A Ga atom (bonded to 4 O at 1.82 to 1.87 Å) (the highest in coupling of 3 such) in amorphous InGaZnO4 with a low mass density of 5.53 g cm⁻³ (defect-free, melt-quenched sample 1) was studied in r2SCAN with semicore states (remark: such values missed their lab check; a learned potential made the glass), where its nuclear quadrupole coupling constant C_Q of ⁷¹Ga equals 18.3 MHz.